| crystal | system | functional | remark | shift of the vacuum level from the unmodified surface (against the potential deep in the slab) [eV] |
|---|---|---|---|---|
| initially bare monoclinic HfO2(-111), after adsorbing 10.7 HCl per nm² | 1.31 nm² cell | rev-vdW-DF2//r2SCAN+rVV10 | a rebuilt layer, which a real surface needn't reach | 1.86 |